SrCaF4 in #166, (11-20) surface plane, 7.9 Å film by PET-MAD-S 1.6 (machine-learned potential) => surface formation energy 0.64 J/m^2
AuSn2Sb2 in #41, (100) surface plane, 13.1 Å film by PET-OMat-S (machine-learned potential) => surface formation energy 0.14 J/m^2
vanadium(IV) oxide(R), (001) surface plane, 4.2 Å film by LDA (remark: doubtful: it includes the strain energy of another functional's geometry) => surface formation energy 2.00 J/m^2
Mg5Ge in R32, (10-10) surface, 9.4 Å film by PBE => surface formation energy 0.53 J/m^2
PbSnS2 in #166, (10-10) surface plane, 7.3 Å film by PBEsol (remark: doubtful: it includes the strain energy of another functional's geometry) => surface formation energy 0.34 J/m^2
double perovskite Ba2CaMoO6, (110) surface plane, 12.0 Å film by PBE => surface formation energy 0.80 J/m^2
alpha-disodium disulfide in #189, (10-10) surface plane, 17.6 Å film by PBE => surface formation energy 0.48 J/m^2
Pt2Si3 in #194, (0001) surface plane, 18.1 Å film by MACE-MPA-0 (machine-learned potential) => surface formation energy 1.31 J/m^2
B3N2P in #44, (100) surface plane, 8.3 Å film by LDA => surface formation energy 1.33 J/m^2
PdMg3 in Pm-3m, (111) surface, 12.0 Å film by LDA (remark: doubtful: it includes the strain energy of another functional's geometry) => surface formation energy 1.04 J/m^2
Cs2Pt3S2Se2 in Fmm2, (110) surface, 5.6 Å film by PBE (remark: doubtful: it includes the strain energy of another functional's geometry) => surface formation energy 0.63 J/m^2
BaIr2P2 in I4/mmm, (101) surface, 11.3 Å film by PET-OMAD-S (machine-learned potential) => surface formation energy 1.06 J/m^2